Simulation summary

tetragonal MoGeSi (I4mm, tetragonal), under biaxial strain of +2.4% in the (110) plane | PBEsol | DOS within ~0.2 eV of EF 0.168 states/eV per atom | average vF 4.132 10⁵ m/s | E(ε) − E(0) 22.68 meV per atom | avg. in-plane stress (+ = tension) 10.19 GPa